KNaSmTaO5 (P4/nmm), N on O's site, site 2c at 0.25 0.25 0.96 by r2SCAN with HSE06 band edges → unpaired electrons (charge +2) 1, unpaired electrons (charge +1) 0.00, unpaired electrons (charge 0) 1, unpaired electrons (charge -1) 0.00
(01-12)-oriented Zr2VFe3 surface (R-3m), VFe-terminated, with Zr beneath by r²SCAN → work function 3.94 eV
Mg2ZnO3 (Cmc21), interstitial Zn by HSE (remark: further charges may be stable) → transition level above valence band (+2/+1) 3.63 eV, transition level below conduction band (+2/+1) 0.67 eV
Cd5OS4 (I-4m2), N substituting for S, Wyckoff 4f, x = 0, y = 0.5, z = 0.66 by r2SCAN with HSE06 band edges → emission width at 300 K (electron capture at charge 0) 0.38 eV
(100)-oriented FePt2Zn surface (P4/mmm), terminated by half a plane of Pt, with FeZn beneath by r²SCAN → outer atoms move out from slab middle (Pt) -0.17 Å
C2H10N2O6P2Zn2 (P21/c), H vacancy, site 4e at 0.14 0.58 0.93 by HSE (remark: further charges may be stable) → transition level above valence band (+1/0) 3.00 eV, transition level below conduction band (+1/0) 4.10 eV, transition level above valence band (0/-1) 5.23 eV, transition level below conduction band (0/-1) 1.87 eV
MgAl2 (I41/amd), migration of the Al interstitial, path: the easiest by r2SCAN on a learned potential's paths → migration barrier 0.00 eV
CuHgSeBr (Pmma), Se antisite on the Br site, 2e Wyckoff site, (x, y, z) = (0.25, 0, 0.49) by HSE (remark: further charges may be stable) → transition level above valence band (0/-1) 0.59 eV, transition level below conduction band (0/-1) 1.23 eV